{"compound": "Cu3Rh5", "space_group": "Cmmm", "system": "on the lattice of Pt5Cu3", "method": "DFT-r2SCAN", "Debye temperature (elastic) [K]": 338.9}
{"compound": "AsBiO5Zn", "space_group": "P-1", "method": "DFT-r2SCAN", "remark": "doubtful", "m_h* (harmonic average over directions) [m_e]": 2.352}
{"compound": "La2PbI2", "space_group": "R-3m", "system": "-1% biaxial strain in the (001) plane", "method": "r²SCAN+D3(BJ)", "m_h* (harmonic average over directions) [m_e]": 0.662, "median photon energy of the optical transitions [eV]": 1.700, "energy difference ΔE with respect to the unstrained lattice [meV/atom]": 1.493, "mean in-plane stress σ_∥ (positive = tensile) [GPa]": -0.582}
{"compound": "LaNbO6Pb2", "space_group": "C2/m", "method": "DFT-PBEsol", "average volume per atom [Å³/atom]": 15.2}
{"compound": "AgAl3Co2", "space_group": "P3m1", "method": "EAM (force field)", "average volume per atom [Å³/atom]": 14.9}
{"compound": "Ag8ScZr", "space_group": "C2/m", "method": "DFT-PBEsol", "Debye temperature (elastic) [K]": 238.8}
{"compound": "L10 FePt", "space_group": "P4/mmm", "method": "OFR2", "calculated bandgap energy [eV]": 0.00}
{"compound": "AuGa12PtSr2", "space_group": "I4/mmm", "system": "+3% biaxial strain in the (100) plane", "method": "PET-OMat-S (machine-learned potential)", "energy difference ΔE with respect to the unstrained lattice [meV/atom]": 8.643, "mean in-plane stress σ_∥ (positive = tensile) [GPa]": 2.219}
{"compound": "CoNiPd", "space_group": "Imm2", "method": "DFT-PBEsol", "μ_orb of the most magnetic element [μ_B]": 0.081}
{"compound": "Ir4AgCu", "space_group": "Amm2", "system": "-2.4% uniaxial strain along [010]", "method": "vdW-DF2", "electronic DOS in a window of about ±0.2 eV centered on the Fermi energy [states/eV per atom]": 1.159}
{"compound": "Zn7Cu", "space_group": "Fmmm", "method": "DFT-r2SCAN", "theoretical density [g/cc]": 7.853, "average nearest-neighbor distance [angstrom]": 2.627, "length of lattice vector a [angstrom]": 5.250, "b-axis length [angstrom]": 7.416, "mean bond length between the Zn site and its 12 nearest neighbours [angstrom]": 2.699}
{"compound": "AlInS2Se", "space_group": "Cmc2_1", "system": "-1.5% biaxial strain in the (010) plane", "method": "HSE06+D3", "calculated bandgap energy [eV]": 2.86}
{"compound": "S2Se2VZr", "space_group": "P-6m2", "method": "rVV10", "formation enthalpy [eV/atom]": -0.95}
{"compound": "MoTa2Ti", "space_group": "Pm-3m", "method": "rMS-RPBEl", "remark": "doubtful: it includes the strain energy of another functional's geometry", "energy difference ΔE with respect to the Fm-3m ordered configuration [meV/atom]": -8.964}
{"compound": "Al6CoGe2", "space_group": "P-6", "system": "-4.5% uniaxial strain along [11-20], other dimensions held", "method": "DFT-PBEsol", "electronic DOS in a window of about ±0.2 eV centered on the Fermi energy [states/eV per atom]": 0.338, "energy difference ΔE with respect to the unstrained lattice [meV/atom]": 14.78, "σ (uniaxial, tension positive) [GPa]": -6.908}
{"compound": "stannite-type Cu2S4SiZn", "method": "DFT-PBEsol", "absorption edge at α = 10 μm⁻¹ [eV]": 2.482, "R(589 nm) [%]": 28.36, "index of refraction at 589 nm": 3.263, "extinction coefficient κ (λ = 589 nm)": 0.218, "index of refraction at 193 nm": 2.520, "extinction coefficient κ (λ = 193 nm)": 1.875}